Computed values

| compound | space group | method | remark | result |
|---|---|---|---|---|
| γ-orthorhombic B (012) | - | r²SCAN | perhaps lowered by a distortion | surface energy 2.45 J m⁻² |
| Ag2CdSiTe2Se2 | C2 | r2SCAN+rVV10 | - | B_0 45 GPa |